First-principles data

InAu₃ (Fm3̄m) was studied in hybrid DFT (HSE06) (remark: doubtful: it includes the strain energy of another functional's geometry), where its mixing energy relative to Au and In in the Im3̄m structure equals -139.7 meV/atom.